- antimony-doped α-Ga2O3 (R-3c), 3.12% Ga-site substitution, 1.3×10²¹ cm⁻³, periodic array of neutral dopants, at the undoped r2SCAN lattice, no spin-orbit coupling: HSE06 on r2SCAN geometries (remark: not checked against measurements) calculated mean energy of the Sb s level in the gap above the valence band edge 2.89 eV, calculated lower bound of the Sb s defect band in the gap, referenced to the VB edge 2.77 eV, calculated maximum energy of the Sb s-like band in the gap above the valence band edge 2.94 eV, occupation fraction of the Sb s-derived gap state 100 %, projected weight on Sb of the Sb s-orbital gap state 36 %